According to r2SCAN, InGaSTe2 (space group Cc) (-1.5% biaxial strain in the (001) plane, other dimensions held) has an energy relative to the unstrained cell of 2.709 meV/atom and a mean in-plane stress, positive in tension of -0.961 GPa.
According to MACE-MPA-0+D3(BJ) (machine-learned potential), CaN2Cl2 (space group C2/m) (+2.4% biaxial strain in the (001) plane, other dimensions held) has an energy relative to the unstrained cell of 2.905 meV/atom and a mean in-plane stress, positive in tension of 0.708 GPa.
At the optB86b-vdW level, HgGeS (space group P3m1) (+2.4% biaxial strain in the (0001) plane) shows an energy relative to the unstrained cell of 3.821 meV/atom and a mean in-plane stress, positive in tension of 0.905 GPa.
According to MACE-MPA-0 (machine-learned potential), InGaNAs (space group R3m) (-2% biaxial strain in the (0001) plane) has an energy relative to the unstrained cell of 5.529 meV/atom and a mean in-plane stress, positive in tension of -2.240 GPa.